formula  space group  case  functional  remark  result
fluorinated m-HfO2(001) with 7.6 bridging F/nm²  -  surface Hf atom (bonded to 4 O and 2 F, and to Cl of the adsorbate; 1.1 Å below the adsorbate-free surface's top heavy atom) beside intact adsorbed HfCl4, adsorbate coverage of 0.95 per nm²  PBEsol ΔSCF on r²SCAN+rVV10 geometries  its lab check passed, but had no case like this; one of several forms of this termination; the surface is metastable, as it has a lower form; less sure for a transition metal in a compound  XPS chemical shift of Hf 4f7/2 from the substrate component 0.42 eV
gas-phase ion-pair formation e⁻ + Nb(NEt2)3 → Nb(NEt2)2⁻ + NEt2⁺ (rearranged) + e⁻  -  -  PBE0-D3(BJ)//ωB97X-D3(BJ)  not checked against measurements  thermochemical threshold Eth(0 K) 8.17 eV
a-In–Ga–Zn–O with cation ratio In:Ga:Zn = 1:1:4  -  O atom (bonded to 1 In and 3 Zn; 2.09 Å from the defect) at interstitial H (charge -1; as H on metal; nearest metals Ga at 1.5 Å, In at 2.3 Å, Zn at 2.5 Å, Zn at 2.5 Å and Zn at 3.1 Å)  HSE06 on r²SCAN geometries  such values missed their lab check; a learned potential made the glass; usually not the lowest form at this charge; includes a lasting rearrangement of the glass; the sign means little, as η is near 1  ¹⁷O NMR quadrupolar coupling parameter C_Q -2.54 MHz
amorphous Ga2O3  -  O atom (bonded to 3 Ga; 3.84 Å from the defect) at an O vacancy (charge 0; the missing O was bonded to 3 Ga; nearest metals Ga at 1.5 Å, Ga at 1.6 Å, Ga at 2.5 Å, Ga at 3.3 Å and Ga at 3.3 Å)  LAK on r²SCAN geometries  such values missed their lab check; a learned potential made the glass  ¹⁷O NMR quadrupolar coupling parameter C_Q 5.72 MHz
dissociation of an adsorbed C6 chain into CCCCC* and C* on the Ir(111) surface  -  chain-C6: a chain of bare carbon atoms  RPBE//rev-vdW-DF2  not checked against measurements  ΔE of reaction with adsorbates at infinite separation 0.13 eV
B-tantalum(V) oxide  -  K in an interstitial position (K_{i})  HSE06  a lower state may be missing; the carriers may be the host's own; a further charge may be stable; this method missed its lab check  highest stable defect charge state 1 e; lowest stable charge state 0.00 e
amorphous indium zinc oxide with an atomic In:Zn ratio of 1:2  -  O atom (bonded to 2 In and 1 Zn at 1.90 to 2.17 Å), defect-free quenched configuration #2  r2SCAN  such values missed their lab check; a learned potential made the glass  ¹⁷O NMR quadrupolar coupling parameter C_Q 4.51 MHz; quadrupolar asymmetry parameter ηQ 0.26
reaction Ru(C6H6)(chd)* → Ru(C6H6)* + chd* on Ru/Si-terminated CsCl-type RuSi(110)  -  chd: 1,3-cyclohexadiene  harmonic transition-state theory on r²SCAN+rVV10//rev-vdW-DF2  the same calculation in rev-vdW-DF2 missed its lab check on barriers; only an estimate, as no saddle converged  log10 of the rate constant of the forward reaction in s⁻¹ at 200 °C -20.2; log10 of the rate constant of the forward reaction in s⁻¹ at 300 °C -14.2; log10 of the rate constant of the forward reaction in s⁻¹ at 400 °C -10.0; log10 kb (s⁻¹ per site, unit coverages) at 300 °C -33.3; log10 of the probability of reaction per surface impingement from the gas at 300 °C -23.4
the aqueous cleavage of the Hf-O bond of Hf(OH)3-OHf(OH)3 (a cluster model of HfO2) by H2PO4⁻  -  3 further explicit waters, etchant at 1 mol/L, a path on which the metal first binds the new group  r²SCAN-D4/SMD//B3LYP-D4  this method missed its lab check; in ωB97M-V/SMD it lies below a neighboring minimum, so is no barrier from that side; includes the metal's uptake of water; the metal may hold too few waters; forms with a further bridge, which can be much lower, were left out  ΔG_TS1 relative to the sum of the isolated reactants (Hf–O bond making, T = 25 °C) -68.3 kJ mol⁻¹; Gibbs energy ΔG of transition state 2 (transfer of hydrogen) relative to the infinitely separated reactants at 25 °C -85.8 kJ mol⁻¹
the aqueous cleavage of the Si-N bond of Si(NH2)2F-NHSiH3 (a cluster model of silicon nitride) by HF2⁻  -  no further explicit waters, etchant at 1 mol/L, associative path  ωB97M-V/SMD//B3LYP-D4  this method missed its lab check; with so few waters the separated reactants lie too high, so the etchant seems too reactive  ΔEel(separated reactants → reactant complex) -22.9 kJ mol⁻¹; ΔE‡_el (separated reactants → TS1, Si-F bond formation) -14.2 kJ mol⁻¹; electronic energy change from the separated reactants to the first intermediate (adduct) -44.9 kJ mol⁻¹; electronic energy of the second saddle point (H transfer) relative to the separated-reactant asymptote -12.5 kJ mol⁻¹; electronic energy change on forming the second intermediate (an adduct) from the isolated reactants -39.1 kJ mol⁻¹; electronic energy of the third saddle point (Si-N breaking) relative to the separated-reactant limit -20.6 kJ mol⁻¹
gas-phase dissociative ionization e⁻ + SnCl3(OPh) → SnCl3⁺ + OPh + 2 e⁻  -  -  r²SCAN-D4//ωB97X-D3(BJ)  not checked against measurements  thermochemical threshold Eth(0 K) 10.88 eV
NH3* → NH2* + H* on ethylbenzene-precovered Mo(110) (1.1 molecules/nm²)  -  1.75 nm² cell, PhEt: ethylbenzene  RPBE//rev-vdW-DF2  -  barrier height from the adsorbed reactant to the transition state 0.92 eV; reverse reaction barrier with respect to separately adsorbed products 1.60 eV
pair of neutral Ag atoms in vacuum  -  lowest state found, E(AB) − E(A) − E(B)  scalar-relativistic CCSD(T)  not checked against measurements  E_int at R = 1.1 Å 157.9 eV; E_int at R = 1.2 Å 103.6 eV; E_int at R = 1.3 Å 67.82 eV; E_int at R = 1.4 Å 43.94 eV; E_int at R = 1.5 Å 28.00 eV; E_int at R = 1.6 Å 17.36 eV
Aurivillius-phase SBT  Cmc2_1  K-for-Bi substitution (K_{Bi}), atoms exchanged with reservoirs of the pure elements  rev-vdW-DF2 with HSE06 band edges  not checked against measurements  midgap formation energy 0.22 eV; stable charge state q at midgap EF -2 e
CH3CH(CH3)OH on PF3-precovered Rh(111) (3.0 PF3/nm²)  -  A = 1.01 nm²  RPBE//rev-vdW-DF2  the same calculation in rev-vdW-DF2 missed its lab check on clean surfaces  adsorption energy ΔE_ads (exothermic negative) 0.09 eV; weakening of adsorption relative to the clean surface (positive if weaker) 0.03 eV
gas-phase reaction C2H6 → C2H4 + H2  -  -  ωB97M-V//PBE0-D3(BJ)  not checked against measurements  heat of reaction, ΔH, at 298 K 142.3 kJ mol⁻¹